DFT results

| Crystal | Space group | System | Method | Areal ballistic conductance for transport normal to the (001) plane [×10¹⁵ S/m²] | Areal ballistic conductance for transport normal to the (100) plane [×10¹⁵ S/m²] | Areal ballistic conductance for transport normal to the (010) plane [×10¹⁵ S/m²] | Areal ballistic conductance for transport normal to the (110) plane [×10¹⁵ S/m²] | Areal ballistic conductance for transport normal to the (101) plane [×10¹⁵ S/m²] | Areal ballistic conductance for transport normal to the (011) plane [×10¹⁵ S/m²] |
|---|---|---|---|---|---|---|---|---|---|
| LuNiAl4 | Cmcm | r2SCAN cell and atomic positions, with b > c > a | DFT (PBEsol) | 0.489 | 0.553 | 0.292 | 0.540 | 0.546 | 0.460 |